Calculated properties

compound & space group & system & theory & magnetic moment of Fe (at the transition state) [μB] \\
\hline
hexagonal TaN (tantalum(III) nitride) & P-6m2, hexagonal & Fe interstitial migration & RPBE on r²SCAN geometries & 0.72 \\